Relaxed structures from a DFT study of N on O's site at the threading edge (a-type) dislocation in ZnO (P63mc)

They can include metastable forms and reference structures, such as a clean host or a free molecule. Learned potentials proposed many of the starting structures, and made any amorphous part.

The defect in the dipole's cell (NO339Zn340, charge +1), relaxed in r2SCAN:
680
Lattice="27.3351 0 0 1.646 28.0585 -0.0001 0 0 10.4225" pbc="T T T"
Zn 19.627 0.18 0.029
Zn 23.011 0.203 0.008
Zn 16.239 0.272 0.007
Zn 26.44 0.339 0.002
Zn 12.811 0.47 0.004
Zn 17.953 2.936 0.003
Zn 21.319 2.902 0.004
Zn 24.139 20.086 0.019
Zn 18.593 20.183 0.011
Zn 27.109 20.327 0.006
Zn 15.563 20.352 0.002
Zn 2.877 20.467 0.001
Zn 9.26 20.546 -0.001
Zn 12.441 20.478 0
Zn 24.778 22.835 0
Zn 17.74 22.93 0.009
Zn 14.328 23.147 0.009
Zn 28.241 23.09 0.006
Zn 4.292 23.233 0
Zn 10.98 23.26 0.001
Zn 19.57 25.517 0.013
Zn 22.959 25.476 0.02
Zn 26.4 25.637 0.019
Zn 16.13 25.738 0.02
Zn 2.521 25.838 0.005
Zn 12.714 25.925 0.006
Zn 5.942 25.974 -0.001
Zn 9.329 26.003 0
Zn 21.208 22.663 0.151
O 21.313 20.23 1.667
O 3.361 8.857 1.943
O 11.981 8.853 1.948
O 6.198 9.248 1.927
O 9.141 9.232 1.931
O 19.781 11.324 1.947
O 22.874 11.309 1.945
O 25.943 11.446 1.946
O 16.722 11.477 1.949
O 1.626 11.675 1.943
O 13.707 11.687 1.947
O 4.575 11.979 1.935
O 10.759 11.973 1.938
O 7.673 12.112 1.941
O 21.326 14.16 1.927
O 18.307 14.307 1.937
O 24.355 14.261 1.936
O 15.302 14.525 1.947
O 27.359 14.497 1.942
O 3.016 14.755 1.944
O 12.311 14.76 1.948
O 6.099 14.91 1.949
O 9.236 14.91 1.95
O 19.87 17.142 1.927
O 22.787 17.096 1.935
O 25.768 17.313 1.932
O 16.883 17.356 1.942
O 19.628 0.138 2.026
O 23.02 0.19 2.002
O 16.234 0.259 2.002
O 26.441 0.318 1.993
O 12.816 0.448 1.997
O 2.558 0.501 1.988
O 9.39 0.634 1.995
O 5.992 0.652 1.992
O 17.957 2.909 1.993
O 21.316 2.874 1.993
O 24.699 2.933 1.985
O 14.567 3.039 1.988
O 0.787 3.067 1.981
O 11.136 3.247 1.989
O 4.243 3.272 1.985
O 7.692 3.451 2.001
O 19.661 5.634 1.975
O 22.985 5.633 1.973
O 16.334 5.712 1.974
O 26.335 5.712 1.969
O 2.396 5.873 1.968
O 12.966 5.867 1.972
O 5.86 6.173 1.982
O 9.519 6.152 1.984
O 21.326 8.443 1.958
O 18.152 8.501 1.958
O 24.506 8.487 1.956
O 15.024 8.647 1.956
O 27.649 8.633 1.953
O 1.438 17.551 1.954
O 13.877 17.568 1.958
O 4.521 17.703 1.957
O 10.8 17.708 1.958
O 7.662 17.755 1.958
O 24.096 20.147 1.969
O 18.533 20.184 1.97
O 27.077 20.332 1.967
O 15.547 20.365 1.966
O 2.863 20.466 1.966
O 6.051 20.539 1.966
O 9.256 20.545 1.966
O 12.435 20.483 1.966
N 21.289 21.779 1.981
O 17.744 22.939 2.011
O 24.815 22.881 1.995
O 14.332 23.14 1.992
O 28.246 23.081 1.989
O 4.293 23.219 1.98
O 7.642 23.277 1.978
O 10.98 23.251 1.982
O 19.572 25.522 2.026
O 22.967 25.482 2.032
O 26.402 25.631 2.009
O 16.142 25.721 2.012
O 2.52 25.816 1.992
O 12.719 25.909 1.995
O 5.942 25.956 1.987
O 9.331 25.988 1.988
Zn 22.733 18.919 2.529
Zn 19.903 18.965 2.531
Zn 19.628 2.049 2.618
Zn 23.027 2.084 2.613
Zn 16.226 2.155 2.613
Zn 26.445 2.205 2.605
Zn 12.802 2.341 2.606
Zn 2.561 2.389 2.6
Zn 6.004 2.548 2.601
Zn 9.37 2.532 2.603
Zn 17.979 4.795 2.602
Zn 21.323 4.759 2.603
Zn 24.68 4.814 2.599
Zn 0.734 4.944 2.594
Zn 14.614 4.92 2.598
Zn 4.182 5.148 2.597
Zn 11.189 5.126 2.598
Zn 7.687 5.36 2.601
Zn 19.722 7.505 2.597
Zn 22.929 7.503 2.596
Zn 16.541 7.574 2.596
Zn 26.124 7.573 2.593
Zn 1.921 7.697 2.589
Zn 13.425 7.697 2.593
Zn 4.939 7.886 2.588
Zn 10.404 7.874 2.591
Zn 21.323 10.3 2.59
Zn 24.455 10.343 2.589
Zn 18.2 10.358 2.591
Zn 15.136 10.504 2.589
Zn 27.537 10.487 2.586
Zn 3.218 10.706 2.578
Zn 12.121 10.704 2.582
Zn 6.159 11.076 2.594
Zn 9.178 11.063 2.596
Zn 19.767 13.167 2.581
Zn 22.875 13.152 2.58
Zn 16.722 13.329 2.581
Zn 25.945 13.295 2.579
Zn 1.619 13.528 2.579
Zn 13.715 13.541 2.583
Zn 4.609 13.818 2.59
Zn 10.723 13.812 2.591
Zn 7.668 13.946 2.598
Zn 21.309 15.979 2.572
Zn 18.283 16.147 2.568
Zn 24.376 16.099 2.565
Zn 27.362 16.346 2.582
Zn 15.297 16.375 2.588
Zn 3.035 16.602 2.591
Zn 12.287 16.607 2.594
Zn 6.109 16.756 2.597
Zn 9.216 16.756 2.598
Zn 25.67 19.145 2.598
Zn 16.966 19.194 2.604
Zn 1.353 19.402 2.598
Zn 13.948 19.421 2.599
Zn 4.48 19.558 2.597
Zn 7.655 19.611 2.598
Zn 10.826 19.563 2.599
Zn 19.351 21.899 2.631
Zn 23.214 21.858 2.633
Zn 26.594 22.142 2.595
Zn 15.975 22.186 2.594
Zn 2.639 22.318 2.595
Zn 12.625 22.337 2.598
Zn 5.982 22.402 2.596
Zn 9.303 22.407 2.598
Zn 24.748 24.741 2.641
Zn 17.782 24.804 2.64
Zn 28.184 24.95 2.612
Zn 14.375 25.011 2.614
Zn 4.268 25.092 2.603
Zn 7.644 25.149 2.603
Zn 11.002 25.122 2.606
Zn 23.005 27.428 2.633
Zn 19.526 27.463 2.633
Zn 26.416 27.519 2.621
Zn 16.117 27.611 2.621
Zn 2.525 27.7 2.607
Zn 5.956 27.841 2.603
Zn 12.702 27.796 2.609
Zn 9.331 27.87 2.607
Zn 7.664 8.384 2.773
Zn 21.261 25.023 2.765
O 4.924 7.883 4.543
O 10.418 7.868 4.548
O 3.226 10.705 4.545
O 12.114 10.7 4.55
O 6.181 11.023 4.542
O 9.156 11.006 4.545
O 22.88 13.146 4.541
O 19.76 13.16 4.542
O 16.703 13.312 4.547
O 25.963 13.28 4.543
O 1.632 13.52 4.548
O 4.626 13.797 4.548
O 21.309 15.966 4.522
O 18.256 16.119 4.529
O 24.406 16.07 4.521
O 19.907 18.909 4.48
O 22.752 18.851 4.47
O 19.628 2.05 4.605
O 16.239 2.148 4.602
O 23.014 2.079 4.601
O 26.437 2.222 4.592
O 2.557 2.407 4.591
O 12.809 2.352 4.597
O 5.999 2.548 4.596
O 9.376 2.53 4.599
O 17.983 4.801 4.584
O 21.322 4.766 4.583
O 24.672 4.821 4.58
O 14.622 4.925 4.583
O 0.728 4.959 4.577
O 11.191 5.137 4.587
O 4.184 5.163 4.584
O 7.691 5.317 4.603
O 19.723 7.507 4.565
O 22.927 7.507 4.563
O 16.546 7.573 4.563
O 26.118 7.574 4.559
O 1.915 7.697 4.551
O 13.432 7.69 4.557
O 7.661 8.055 4.604
O 21.323 10.299 4.554
O 24.457 10.339 4.552
O 18.196 10.352 4.555
O 15.128 10.492 4.555
O 27.544 10.477 4.551
O 13.703 13.533 4.553
O 10.706 13.789 4.551
O 7.668 13.921 4.552
O 27.368 16.343 4.551
O 15.295 16.372 4.558
O 3.043 16.591 4.558
O 12.28 16.596 4.561
O 6.112 16.744 4.56
O 9.212 16.744 4.561
O 17.011 19.206 4.572
O 25.638 19.156 4.561
O 1.338 19.397 4.57
O 13.964 19.415 4.573
O 4.474 19.553 4.57
O 7.655 19.607 4.571
O 10.831 19.557 4.572
O 15.982 22.195 4.598
O 26.576 22.155 4.602
O 2.632 22.323 4.589
O 12.629 22.34 4.589
O 5.979 22.407 4.583
O 9.304 22.412 4.584
O 21.266 24.604 4.646
O 17.81 24.829 4.632
O 24.722 24.76 4.635
O 14.385 25.024 4.606
O 28.173 24.966 4.605
O 4.262 25.107 4.593
O 11.006 25.133 4.594
O 7.643 25.161 4.59
O 19.567 27.405 4.626
O 22.964 27.37 4.625
O 26.398 27.534 4.612
O 16.135 27.624 4.612
O 2.517 27.719 4.598
O 12.711 27.806 4.601
O 5.951 27.854 4.594
O 9.333 27.881 4.596
O 23.149 21.885 4.667
O 19.394 21.956 4.656
Zn 5.91 6.218 5.146
Zn 22.832 17.005 5.14
Zn 19.627 0.181 5.24
Zn 23.012 0.208 5.234
Zn 16.241 0.274 5.233
Zn 26.446 0.348 5.218
Zn 2.562 0.528 5.209
Zn 12.81 0.472 5.217
Zn 9.388 0.645 5.21
Zn 5.991 0.664 5.207
Zn 17.954 2.937 5.216
Zn 21.317 2.903 5.217
Zn 24.699 2.954 5.208
Zn 0.791 3.092 5.2
Zn 14.565 3.058 5.207
Zn 4.248 3.298 5.196
Zn 11.13 3.27 5.199
Zn 7.69 3.436 5.2
Zn 19.66 5.647 5.199
Zn 22.988 5.646 5.197
Zn 16.326 5.721 5.191
Zn 26.342 5.72 5.186
Zn 2.417 5.883 5.168
Zn 12.947 5.872 5.174
Zn 9.474 6.187 5.151
Zn 21.326 8.441 5.195
Zn 18.151 8.495 5.194
Zn 24.508 8.482 5.192
Zn 15.024 8.635 5.192
Zn 27.649 8.62 5.188
Zn 11.991 8.845 5.189
Zn 3.35 8.852 5.185
Zn 6.21 9.205 5.198
Zn 9.124 9.185 5.201
Zn 19.775 11.309 5.192
Zn 22.879 11.296 5.192
Zn 25.955 11.427 5.188
Zn 16.71 11.458 5.191
Zn 1.633 11.663 5.186
Zn 13.7 11.674 5.189
Zn 10.743 11.948 5.189
Zn 4.59 11.957 5.187
Zn 7.673 12.093 5.198
Zn 21.324 14.127 5.189
Zn 24.379 14.226 5.183
Zn 18.283 14.272 5.186
Zn 15.285 14.511 5.189
Zn 27.377 14.483 5.184
Zn 3.034 14.739 5.191
Zn 12.293 14.743 5.195
Zn 6.106 14.898 5.198
Zn 9.23 14.898 5.2
Zn 19.826 17.058 5.158
Zn 16.87 17.347 5.201
Zn 25.784 17.301 5.196
Zn 1.453 17.538 5.199
Zn 13.863 17.556 5.204
Zn 4.529 17.696 5.204
Zn 10.792 17.7 5.207
Zn 7.662 17.751 5.206
Zn 24.074 20.141 5.184
Zn 18.577 20.192 5.193
Zn 27.075 20.327 5.213
Zn 15.553 20.359 5.217
Zn 2.863 20.465 5.211
Zn 6.051 20.541 5.209
Zn 9.256 20.546 5.21
Zn 12.436 20.48 5.214
Zn 21.267 22.673 5.213
Zn 14.327 23.149 5.221
Zn 28.249 23.093 5.225
Zn 4.293 23.233 5.213
Zn 7.641 23.289 5.21
Zn 10.979 23.261 5.213
Zn 16.125 25.745 5.236
Zn 26.418 25.658 5.239
Zn 2.527 25.841 5.218
Zn 12.713 25.926 5.218
Zn 5.944 25.974 5.211
Zn 9.329 26.003 5.212
Zn 24.825 22.893 5.28
Zn 17.718 22.955 5.255
Zn 19.551 25.53 5.294
Zn 22.99 25.497 5.292
Zn 21.346 19.683 5.455
O 6.198 9.248 7.138
O 9.141 9.232 7.142
O 4.576 11.979 7.146
O 10.759 11.973 7.149
O 21.326 14.134 7.142
O 24.371 14.226 7.141
O 18.298 14.288 7.148
O 22.828 16.988 7.09
O 19.852 17.077 7.113
O 24.108 20.13 7.13
O 18.592 20.192 7.147
O 16.254 0.244 7.223
O 19.628 0.157 7.228
O 22.998 0.176 7.223
O 26.433 0.312 7.208
O 12.821 0.446 7.21
O 2.556 0.499 7.2
O 9.392 0.633 7.206
O 5.992 0.651 7.203
O 17.957 2.914 7.204
O 21.315 2.878 7.204
O 24.694 2.927 7.197
O 14.572 3.034 7.2
O 0.784 3.063 7.193
O 11.138 3.245 7.2
O 4.242 3.27 7.196
O 7.692 3.45 7.212
O 19.661 5.634 7.186
O 22.986 5.632 7.184
O 16.333 5.711 7.185
O 26.334 5.707 7.18
O 2.396 5.87 7.179
O 12.967 5.864 7.184
O 5.86 6.172 7.193
O 9.52 6.151 7.195
O 21.325 8.439 7.168
O 18.15 8.498 7.169
O 24.508 8.482 7.166
O 15.022 8.645 7.167
O 27.651 8.626 7.163
O 3.362 8.855 7.155
O 11.981 8.852 7.159
O 19.779 11.314 7.156
O 22.876 11.298 7.155
O 25.95 11.432 7.155
O 16.718 11.471 7.16
O 1.628 11.673 7.154
O 13.706 11.688 7.159
O 7.673 12.112 7.152
O 15.302 14.529 7.159
O 27.364 14.494 7.153
O 3.019 14.755 7.155
O 12.31 14.761 7.159
O 6.101 14.91 7.159
O 9.236 14.91 7.161
O 25.774 17.309 7.159
O 16.892 17.367 7.166
O 1.445 17.551 7.164
O 13.879 17.57 7.168
O 4.525 17.704 7.168
O 10.802 17.709 7.17
O 7.664 17.756 7.169
O 27.092 20.337 7.172
O 15.561 20.367 7.18
O 2.869 20.467 7.175
O 6.054 20.539 7.176
O 9.259 20.545 7.178
O 12.442 20.482 7.179
O 21.254 22.714 7.211
O 17.739 22.939 7.235
O 14.334 23.138 7.203
O 28.235 23.076 7.206
O 4.29 23.219 7.193
O 10.981 23.25 7.193
O 7.642 23.277 7.19
O 26.392 25.621 7.227
O 16.144 25.719 7.224
O 2.516 25.813 7.205
O 12.72 25.908 7.207
O 5.941 25.955 7.198
O 9.331 25.988 7.2
O 21.401 19.968 7.293
O 24.779 22.856 7.259
O 19.592 25.505 7.275
O 22.948 25.473 7.273
Zn 23.04 21.759 7.735
Zn 16.234 2.142 7.822
Zn 19.627 2.05 7.83
Zn 23.018 2.071 7.822
Zn 26.441 2.201 7.816
Zn 12.805 2.338 7.817
Zn 2.56 2.387 7.812
Zn 6.004 2.547 7.813
Zn 9.37 2.531 7.815
Zn 17.978 4.796 7.814
Zn 21.323 4.76 7.814
Zn 24.678 4.808 7.809
Zn 0.733 4.941 7.805
Zn 14.615 4.916 7.809
Zn 4.182 5.146 7.808
Zn 11.19 5.124 7.81
Zn 7.688 5.359 7.812
Zn 19.721 7.504 7.808
Zn 22.93 7.501 7.807
Zn 16.539 7.573 7.808
Zn 26.125 7.568 7.804
Zn 1.923 7.694 7.801
Zn 13.424 7.694 7.804
Zn 4.94 7.884 7.799
Zn 10.404 7.873 7.802
Zn 21.323 10.295 7.801
Zn 24.458 10.337 7.8
Zn 18.197 10.353 7.803
Zn 15.132 10.501 7.801
Zn 27.543 10.48 7.798
Zn 3.221 10.705 7.789
Zn 12.121 10.704 7.792
Zn 6.16 11.076 7.806
Zn 9.178 11.063 7.807
Zn 22.881 13.14 7.791
Zn 19.762 13.156 7.793
Zn 16.712 13.32 7.795
Zn 25.962 13.278 7.791
Zn 1.624 13.526 7.79
Zn 13.715 13.543 7.793
Zn 4.611 13.818 7.801
Zn 10.723 13.813 7.803
Zn 7.669 13.946 7.809
Zn 21.317 15.961 7.776
Zn 18.27 16.122 7.791
Zn 24.406 16.054 7.786
Zn 27.375 16.344 7.793
Zn 15.301 16.382 7.798
Zn 3.04 16.602 7.803
Zn 12.29 16.609 7.806
Zn 6.111 16.756 7.809
Zn 9.218 16.756 7.81
Zn 22.876 18.768 7.784
Zn 19.859 18.872 7.811
Zn 17.005 19.222 7.803
Zn 25.68 19.16 7.796
Zn 1.359 19.402 7.808
Zn 13.96 19.423 7.81
Zn 4.483 19.558 7.808
Zn 7.658 19.612 7.809
Zn 10.831 19.563 7.81
Zn 19.437 21.913 7.764
Zn 26.566 22.136 7.803
Zn 15.981 22.191 7.811
Zn 2.633 22.317 7.805
Zn 12.627 22.337 7.809
Zn 5.981 22.402 7.807
Zn 9.304 22.407 7.809
Zn 24.72 24.727 7.848
Zn 17.798 24.806 7.848
Zn 28.177 24.947 7.824
Zn 14.378 25.01 7.825
Zn 4.266 25.092 7.814
Zn 7.643 25.149 7.815
Zn 11.003 25.122 7.818
Zn 19.565 27.416 7.848
Zn 22.964 27.38 7.849
Zn 26.401 27.512 7.83
Zn 16.128 27.609 7.829
Zn 2.521 27.697 7.818
Zn 5.955 27.84 7.814
Zn 12.705 27.795 7.82
Zn 9.332 27.87 7.818
Zn 21.265 24.566 7.873
Zn 7.664 8.384 7.984
O 21.316 15.957 9.732
O 24.408 16.05 9.746
O 22.871 18.765 9.727
O 19.628 2.048 9.821
O 16.238 2.149 9.813
O 23.014 2.077 9.811
O 26.435 2.216 9.804
O 2.556 2.405 9.802
O 12.809 2.35 9.808
O 5.999 2.547 9.807
O 9.376 2.53 9.81
O 17.983 4.801 9.796
O 21.322 4.766 9.796
O 24.673 4.82 9.791
O 14.621 4.925 9.794
O 0.727 4.956 9.788
O 11.19 5.137 9.799
O 4.184 5.162 9.795
O 7.69 5.317 9.814
O 19.722 7.506 9.777
O 22.927 7.505 9.775
O 16.545 7.572 9.774
O 26.119 7.572 9.77
O 1.915 7.694 9.763
O 13.432 7.691 9.768
O 4.925 7.881 9.754
O 10.419 7.868 9.759
O 7.662 8.054 9.815
O 21.321 10.296 9.765
O 24.459 10.335 9.764
O 18.194 10.351 9.767
O 15.129 10.493 9.767
O 27.547 10.473 9.763
O 3.228 10.703 9.756
O 12.115 10.7 9.76
O 6.183 11.022 9.753
O 9.157 11.006 9.756
O 22.883 13.138 9.754
O 19.757 13.155 9.755
O 16.709 13.317 9.761
O 25.97 13.27 9.756
O 1.637 13.517 9.759
O 13.705 13.533 9.764
O 4.629 13.795 9.76
O 10.708 13.789 9.763
O 7.67 13.921 9.763
O 18.286 16.133 9.754
O 27.38 16.334 9.761
O 15.303 16.372 9.768
O 3.049 16.589 9.769
O 12.285 16.595 9.773
O 6.115 16.743 9.771
O 9.215 16.744 9.773
O 19.93 18.916 9.754
O 25.692 19.149 9.764
O 17.027 19.211 9.774
O 1.36 19.393 9.781
O 13.969 19.412 9.785
O 4.483 19.552 9.781
O 7.659 19.607 9.782
O 10.834 19.556 9.783
O 23.024 21.704 9.783
O 19.406 21.914 9.792
O 26.563 22.138 9.816
O 15.982 22.192 9.817
O 2.629 22.323 9.8
O 12.63 22.339 9.8
O 5.979 22.408 9.794
O 9.305 22.412 9.795
O 17.81 24.814 9.848
O 14.386 25.022 9.817
O 28.165 24.962 9.817
O 4.259 25.107 9.804
O 11.006 25.133 9.805
O 7.642 25.161 9.802
O 19.569 27.407 9.848
O 22.96 27.364 9.85
O 26.393 27.517 9.822
O 16.133 27.618 9.823
O 2.515 27.716 9.809
O 12.71 27.805 9.812
O 5.95 27.853 9.805
O 9.332 27.881 9.807
O 21.258 24.52 9.924
O 24.7 24.717 9.852
Zn 21.469 20.01 10.118
Zn 2.56 0.526 10.419
Zn 9.388 0.645 10.421
Zn 5.991 0.663 10.418
Zn 24.699 2.952 10.417
Zn 0.789 3.089 10.41
Zn 14.564 3.058 10.416
Zn 4.248 3.297 10.407
Zn 11.13 3.269 10.41
Zn 7.69 3.435 10.411
Zn 19.66 5.646 10.41
Zn 22.989 5.645 10.408
Zn 16.325 5.721 10.403
Zn 26.343 5.718 10.397
Zn 2.416 5.88 10.38
Zn 12.947 5.873 10.385
Zn 5.91 6.217 10.358
Zn 9.474 6.187 10.362
Zn 21.325 8.438 10.406
Zn 18.15 8.495 10.406
Zn 24.508 8.478 10.404
Zn 15.024 8.636 10.404
Zn 27.65 8.617 10.401
Zn 11.991 8.845 10.4
Zn 3.351 8.85 10.397
Zn 6.211 9.204 10.409
Zn 9.125 9.185 10.412
Zn 19.775 11.306 10.405
Zn 22.879 11.288 10.404
Zn 25.958 11.419 10.403
Zn 16.711 11.461 10.403
Zn 1.635 11.66 10.397
Zn 13.7 11.675 10.401
Zn 10.744 11.948 10.401
Zn 4.591 11.956 10.398
Zn 7.674 12.092 10.41
Zn 21.325 14.118 10.393
Zn 24.385 14.207 10.399
Zn 18.289 14.28 10.396
Zn 15.287 14.512 10.401
Zn 27.382 14.477 10.397
Zn 3.037 14.737 10.403
Zn 12.294 14.742 10.406
Zn 6.108 14.898 10.41
Zn 9.231 14.898 10.411
Zn 22.831 16.963 10.41
Zn 19.864 17.077 10.393
Zn 25.791 17.29 10.389
Zn 16.881 17.352 10.398
Zn 1.458 17.535 10.412
Zn 13.87 17.553 10.416
Zn 4.533 17.696 10.416
Zn 10.796 17.7 10.417
Zn 7.665 17.751 10.417
Zn 6.057 20.542 10.421
Zn 7.642 23.289 10.421
